At the rev-vdW-DF2 level, a 2-atom Pd cluster on β-Si3N4(10-10) with 4.5 NH2 and 4.5 NH per nm² (lowest form found, unreacted with the surface) (remark: the same calculation in r2SCAN+rVV10 missed its lab check; may include a change of the surface itself) shows an energy per atom to break the cluster up completely into isolated adatoms on the surface of 0.23 eV and an adatom detachment energy (one atom, final state an isolated adatom) of 0.46 eV.
At the r2SCAN+rVV10 level, Co_5 cluster on the clean AlN(10-10) surface (lowest-energy structure found, unreacted with the surface) (remark: this method missed its lab check; the program warned about an electronic state) shows an energy per atom to break the cluster up completely into isolated adatoms on the surface of 0.83 eV, an adatom detachment energy (one atom, final state an isolated adatom) of 1.34 eV, a binding energy per atom relative to free atoms (positive = bound) of 3.55 eV and a ΔE of fission into supported clusters of size 3 and 2 of 1.22 eV.
At the PBEsol level, manganese cluster containing 2 atoms, supported on rhodium(111) (lowest-energy structure found, unreacted with the surface) (remark: the same calculation in r2SCAN+rVV10 missed its lab check) shows an energy per atom to break the cluster up completely into isolated adatoms on the surface of 0.07 eV, an adatom detachment energy (one atom, final state an isolated adatom) of 0.13 eV and a binding energy per atom relative to free atoms (positive = bound) of 4.05 eV.
At the rev-vdW-DF2 level, a 2-atom Ta cluster on Si(100)-(2×1), with one H on each dimer atom (lowest form found, including any reaction with the surface) (remark: the same calculation in r2SCAN+rVV10 missed its lab check; an atom lies within the surface; includes the cost of raising sunken adatoms to the surface; it reacts with the surface, and a lower structure may well be missing) shows an energy per atom to break the cluster up completely into isolated adatoms on the surface of 0.78 eV.
At the r2SCAN+rVV10 level, a 2-atom silver cluster adsorbed on the α-cristobalite SiO2(101) surface bearing 2.4 trimethylsiloxy and 2.4 OH groups per nm² (lowest-energy structure found, unreacted with the surface) (remark: this method missed its lab check; an atom lies within the surface; may include a change of the surface itself; the flat form isn't level) shows an energy per atom to break the cluster up completely into isolated adatoms on the surface of 0.97 eV and an adatom detachment energy (one atom, final state an isolated adatom) of 1.94 eV.
At the PBEsol level, a cluster of 6 indium atoms on hydroxylated monoclinic HfO2(-111) with terminal and bridging OH densities of 2.3 and 2.3 per nm² (lowest-energy structure found, unreacted with the surface) (remark: the same calculation in r2SCAN+rVV10 missed its lab check) shows an energy per atom to break the cluster up completely into isolated adatoms on the surface of 0.53 eV, an adatom detachment energy (one atom, final state an isolated adatom) of 0.86 eV, a binding energy per atom relative to free atoms (positive = bound) of 1.95 eV, a ΔE of fission into supported clusters of size 4 and 2 of 1.10 eV and a ΔE of fission into supported clusters of size 3 and 3 of 1.34 eV.
According to r2SCAN+rVV10, a cluster of 4 Sb atoms on the clean W termination of WC(0001) (lowest-energy structure found, unreacted with the surface) (remark: this method missed its lab check; a larger cell may hold a lower, longer shape) has an energy per atom to break the cluster up completely into isolated adatoms on the surface of 0.06 eV, an adatom detachment energy (one atom, final state an isolated adatom) of 0.07 eV, a binding energy per atom relative to free atoms (positive = bound) of 4.69 eV and a ΔE of fission into supported clusters of size 2 and 2 of 0.38 eV.
According to RPBE, rhenium cluster containing 2 atoms, supported on copper(111) (lowest-energy structure found, unreacted with the surface) (remark: the same calculation in r2SCAN+rVV10 missed its lab check) has an energy per atom to break the cluster up completely into isolated adatoms on the surface of 1.36 eV, an adatom detachment energy (one atom, final state an isolated adatom) of 2.72 eV, a formation energy per atom relative to the bulk metal of 3.40 eV and a binding energy per atom relative to free atoms (positive = bound) of 3.64 eV.
At the HSE06+D3(BJ)//r2SCAN+rVV10 level, the Re_n cluster (n = 6) adsorbed on a 1T-phase HfS2 monolayer (lowest-energy structure found, unreacted with the surface) (remark: the same calculation in r2SCAN+rVV10 missed its lab check; a much lower form may have been missed; rests on an intact structure that is metastable against reacting with the surface; the program warned about an electronic state; the flat form isn't level) shows an energy per atom to break the cluster up completely into isolated adatoms on the surface of 0.98 eV, a binding energy per atom relative to free atoms (positive = bound) of 4.52 eV and a ΔE of fission into supported clusters of size 4 and 2 of 3.40 eV.
According to PBEsol, bismuth cluster containing 4 atoms, supported on aluminum(111) (lowest-energy structure found, unreacted with the surface) (remark: the same calculation in r2SCAN+rVV10 missed its lab check) has an energy per atom to break the cluster up completely into isolated adatoms on the surface of -0.10 eV, an adatom detachment energy (one atom, final state an isolated adatom) of -0.12 eV, a binding energy per atom relative to free atoms (positive = bound) of 3.14 eV and a ΔE of fission into supported clusters of size 2 and 2 of -0.11 eV.
At the r2SCAN+rVV10 level, a cluster of 4 Pd atoms on the clean (100) surface of distorted cubic TaN (lowest-energy structure found, unreacted with the surface) (remark: this method missed its lab check; the slab's magnetism may be an artefact; a soft, vacancy-free slab, unlike the real crystal) shows an energy per atom to break the cluster up completely into isolated adatoms on the surface of 0.50 eV, an adatom detachment energy (one atom, final state an isolated adatom) of 0.79 eV, a binding energy per atom relative to free atoms (positive = bound) of 3.83 eV and a ΔE of fission into supported clusters of size 2 and 2 of 1.27 eV.
At the r2SCAN+rVV10 level, an adsorbed Sb5 cluster on fully H-capped 4H-SiC(0001) (one Si–H bond per top-layer Si) (lowest-energy structure found, unreacted with the surface) (remark: this method missed its lab check; rests on an intact structure that is metastable against reacting with the surface) shows an energy per atom to break the cluster up completely into isolated adatoms on the surface of 2.08 eV and an adatom detachment energy (one atom, final state an isolated adatom) of 1.48 eV.
At the rev-vdW-DF2 level, a 5-atom Ir cluster on hydroxylated α-Al2O3(0001), with 15.3 bridging OH per nm² (lowest form found, unreacted with the surface) (remark: the same calculation in r2SCAN+rVV10 missed its lab check; the intact adatom is only metastable) shows an energy per atom to break the cluster up completely into isolated adatoms on the surface of 2.87 eV and an adatom detachment energy (one atom, final state an isolated adatom) of 3.36 eV.
At the PBEsol level, an adsorbed gold cluster of 2 atoms on single-layer MoTe2 (lowest-energy structure found, unreacted with the surface) (remark: the same calculation in r2SCAN+rVV10 missed its lab check) shows an energy per atom to break the cluster up completely into isolated adatoms on the surface of 0.59 eV, an adatom detachment energy (one atom, final state an isolated adatom) of 1.19 eV, a formation energy per atom relative to the bulk metal of 1.65 eV and a binding energy per atom relative to free atoms (positive = bound) of 2.08 eV.
According to r2SCAN+rVV10, an adsorbed iron cluster of 4 atoms on single-layer MoSe2 (lowest-energy structure found, unreacted with the surface) (remark: this method missed its lab check; rests on an intact structure that is metastable against reacting with the surface) has an energy per atom to break the cluster up completely into isolated adatoms on the surface of 0.84 eV, an adatom detachment energy (one atom, final state an isolated adatom) of 1.71 eV, a formation energy per atom relative to the bulk metal of 2.38 eV, a binding energy per atom relative to free atoms (positive = bound) of 2.50 eV and a ΔE of fission into supported clusters of size 2 and 2 of 2.68 eV.
According to r2SCAN+rVV10, Fe_2 on 2D hexagonal BN (monolayer) (lowest-energy structure found, unreacted with the surface) (remark: this method missed its lab check) has an energy per atom to break the cluster up completely into isolated adatoms on the surface of 0.82 eV, an adatom detachment energy (one atom, final state an isolated adatom) of 1.64 eV, a formation energy per atom relative to the bulk metal of 3.68 eV and a binding energy per atom relative to free atoms (positive = bound) of 1.20 eV.